We ran r2SCAN on Mg₂Zn₂In₃ (space group Cmmm) and found that its mean atoms-in-molecules (AIM) basin volume for Mg is 7.5 Å³, its mean atoms-in-molecules (AIM) basin volume for Zn is 24.6 Å³ and its mean atoms-in-molecules (AIM) basin volume for In is 28.2 Å³. We ran r2SCAN+rVV10 on LiBaPaSe3 (space group P21/m) and found that its magnitude of the spin contribution to the protactinium magnetic moment in the presence of SOC is 1.21 Bohr magnetons and its total spin moment (SOC included) is 1.86 μB per formula unit. When CsCoCl₃ (space group P6₃/mmc) is calculated with r2SCAN+U+rVV10, the mean atoms-in-molecules (AIM) basin volume for Cs is 35.8 Å³, the mean atoms-in-molecules (AIM) basin volume for Co is 10.3 Å³ and the mean atoms-in-molecules (AIM) basin volume for Cl is 28.6 Å³. When MgZn₂Fe₃O₈ (space group R-3m) is calculated with r2SCAN+U, the d ln M/d ln V is 0.03 and the bulk modulus −V(∂P/∂V) is 174 GPa. We ran r2SCAN on Hf₂CoPdCu₂Al₂ (space group P-4m2) and found that its atomic volume is 15 Å3/atom. When ZrTi₂Co₃ (space group P4/mmm) is calculated with r2SCAN, the saturation magnetic polarisation Js is 0.38 T and the spin polarization of the density of states at the Fermi level is 62 %. We ran r2SCAN on YPdGa (space group Pnma) and found that its 4p orbital population per Ga atom (occupied states) is 2.4 and its mean energy of the filled gallium 4p states measured from the Fermi level is -2.39 eV. When Nb₄InC₂P (space group P-6m2) is calculated with r2SCAN, the ħω_p is 4.27 eV, the √⟨v_F²⟩ is 4.64 ×10⁵ m/s, the bulk resistivity × electron mean free path is 13.6 ×10⁻¹⁶ Ω m², the lowest plasma frequency ωp is 3.02 eV, the maximum Drude plasma frequency is 4.77 eV and the resistivity × MFP along the best axis is 11.1 ×10⁻¹⁶ Ω m². When Pd₉PtCu₂ (space group P4/mmm) is calculated with r2SCAN, the avg. Bader charge (Pd) is -0.04 e, the avg. Bader charge (Pt) is -0.21 e and the avg. Bader charge (Cu) is 0.31 e. When K₂UPuS₄ (space group P2/m) is calculated with r2SCAN+rVV10, the local magnetic moment on U is 2.47 Bohr magnetons and the local magnetic moment on Pu is 4.85 Bohr magnetons. When Co₂As₂O₇ (space group P1) is calculated with r2SCAN+U, the maximum local spin magnetic moment μ_spin within a sphere is 2.63 Bohr magnetons. We ran r2SCAN+U on SrAg2NpBr8 (space group P-1) and found that its magnitude of the spin contribution to the neptunium magnetic moment in the presence of SOC is 2.85 Bohr magnetons. When HfNi₂Ga₅ (space group I4/mmm) is calculated with r2SCAN, the mean atoms-in-molecules (AIM) basin volume for Hf is 14.7 Å³, the mean atoms-in-molecules (AIM) basin volume for Ni is 12.3 Å³ and the mean atoms-in-molecules (AIM) basin volume for Ga is 15.0 Å³. When PbSiTe3 (space group C2/m) is calculated with r2SCAN+rVV10, the calculated band-gap energy is 1.2 eV. When Y₂Bi₂O₇ (space group P2₁) is calculated with r2SCAN, the mean atoms-in-molecules (AIM) basin volume for Y is 12.9 Å³, the mean atoms-in-molecules (AIM) basin volume for Bi is 15.7 Å³ and the mean atoms-in-molecules (AIM) basin volume for O is 14.7 Å³. We ran HSE06 on Rb₂TlPuCl₆ (space group P2₁/c) and found that its calculated smallest direct band-gap energy Eg,dir is 3.62 eV.